Simulation summary

r2SCAN+rVV10 run on clean Mo(110), reaction C8H17S* + H2 → OctSH + H* at a full inhibitor layer of 1-octanethiol (bound by OctSH → C8H17S* + ½ H2; 5.9 per nm²), A = 1.54 nm² per cell (remark: this method missed its lab check on layers' densities and losses; a higher saddle may lie on the way) finished: transition-state energy (relative to the separated reactants) = 0.63 eV, largest barrier from a minimum on the path itself = 1.81 eV
rev-vdW-DF2//r2SCAN+rVV10 run on bare TiN(100), reaction Mo(cht)(CO)3 → Mo(cht)(CO)2* + CO* (Mo(cht)(CO)3 = tricarbonyl(cycloheptatriene)molybdenum) at a full inhibitor layer of pyridine (bound by pyridine → C5H4N* + ½ H2; 4.5 per nm²), 1.78 nm² cell (remark: not checked against measurements; from a constrained structure, not a true saddle) finished: transition-state energy (relative to the separated reactants) = 6.57 eV, shift of the transition-state energy by the inhibitor (inhibited less uninhibited surface, each at its best site) = 7.15 eV
rev-vdW-DF2//r2SCAN+rVV10 run on clean W(110), reaction [C8H17S]* + MoCl5 → Cl* + [C8H17S]MoCl4* at a full inhibitor layer of 1-octanethiol (bound by OctSH → C8H17S* + ½ H2; 6.1 per nm²), less one molecule per cell,, A = 1.48 nm² per cell (remark: not checked against measurements; the top may be a constrained point on the way into the layer) finished: transition-state energy (relative to the separated reactants) = -0.09 eV
rev-vdW-DF2//r2SCAN+rVV10 run on clean Ru(0001), reaction [C5H7O2]* + Ru(tmm)(CO)3 → [C5H7O2]Ru(tmm)(CO)2* + CO (Ru(tmm)(CO)3 = tricarbonyl(trimethylenemethane)ruthenium) at a full inhibitor layer of acetylacetone (enol) (bound by Hacac → C5H7O2* + ½ H2; 2.5 per nm²), less one molecule per cell,, A = 1.57 nm² per cell (remark: not checked against measurements; a higher saddle may lie on the way; the top may be a constrained point on the way into the layer) finished: transition-state energy (relative to the separated reactants) = -0.01 eV
HSE06-D3(BJ)//r2SCAN+rVV10 run on amorphous MoO₃ with 4.1 × 10¹⁴ OH/cm² (model of Mo native oxide), reaction O-H* + MoO2Cl2 → O-MoO2Cl* + HCl at a full inhibitor layer of acetic acid (bound by AcOH + OH* → C2H3O2* + H2O; 4.1 per nm²), less one molecule per cell,, A = 1.46 nm² per cell (remark: not checked against measurements; a structure isn't fully relaxed; from a constrained structure, not a true saddle; one patch of a glass that a learned potential made; the reference layer relaxed to a lower form) finished: transition-state energy (relative to the separated reactants) = -0.36 eV, activation barrier (from the adsorbed state) = 0.32 eV, shift of the transition-state energy by the inhibitor (inhibited less uninhibited surface, each at its best site) = -0.62 eV
HSE06-D3(BJ)//r2SCAN+rVV10 run on a-HfO₂ with a surface OH coverage of 6.7 per nm², reaction [C4H9S]* + ZrCl4 → Cl* + [C4H9S]ZrCl3 at a full inhibitor layer of butanethiol (bound by BuSH + OH* → C4H9S* + H2O; 3.3 per nm²), less one molecule per cell,, A = 1.19 nm² per cell (remark: not checked against measurements; from a constrained structure, not a true saddle; one patch of a glass that a learned potential made) finished: transition-state energy (relative to the separated reactants) = -1.39 eV, activation barrier (from the adsorbed state) = 0.54 eV
rev-vdW-DF2//r2SCAN+rVV10 run on amorphous RuO₂ film on Ru(0001) bearing 3.8 OH/nm² (model of the native oxide on Ru), reaction [C5H7O2]* + MoCl5 → Cl* + [C5H7O2]MoCl4* at a full inhibitor layer of acetylacetone (enol) (bound by Hacac + OH* → C5H7O2* + H2O; 2.5 per nm²), A = 1.57 nm² per cell (remark: not checked against measurements; from a constrained structure, not a true saddle; its electronic state is in doubt; one patch of a glass that a learned potential made; the top may be a constrained point on the way into the layer) finished: transition-state energy (relative to the separated reactants) = 0.56 eV, activation barrier (from the adsorbed state) = 2.13 eV
r2SCAN+rVV10 run on bare Cu(111), reaction Ru(EtCp)2 → Ru(EtCp)* + EtCp* (Ru(EtCp)2 = bis(ethylcyclopentadienyl)ruthenium) at a full inhibitor layer of p-toluidine (bound by toluidine → C7H8N* + ½ H2; 4.0 per nm²), 1.48 nm² cell (remark: not checked against measurements; a surface atom is drawn up, over an unknown barrier; from a constrained structure, not a true saddle; the inhibitors move aside, over an unknown barrier) finished: transition-state energy (relative to the separated reactants) = 3.76 eV, activation barrier (from the adsorbed state) = 4.39 eV